tetragonal CrCdSi<sub>4</sub>O<sub>10</sub> (space group P4/ncc) was studied in TASK, where its maximum site-projected spin moment equals 3.810 Bohr magnetons.
Within DFT-PBEsol, rhombohedral FeKSe<sub>3</sub> (space group R-3m) is found to have a maximum site-projected spin moment of 0.234 Bohr magnetons.